Simulation summary

Bi2SbSe3 (space group P-3m1, trigonal)
functional: r2SCAN+rVV10
NN Bi–Se separation: 2.86 Å
distance between nearest antimony atoms: 2.88 Å

InCrO3 (space group Pnma, orthorhombic)
functional: r2SCAN+U
NN Cr–O separation: 1.97 Å
NN In–O separation: 2.14 Å

ThCu2Si2 (space group I4/mmm, tetragonal)
functional: DFT-r2SCAN
distance between nearest silicon atoms: 2.39 Å
NN Cu–Si separation: 2.40 Å
NN Th–Si separation: 3.15 Å

SrNi(CO3)2 (space group R-3, rhombohedral)
functional: r2SCAN+U
NN C–O separation: 1.29 Å
NN Ni–O separation: 2.07 Å
NN Sr–O separation: 2.53 Å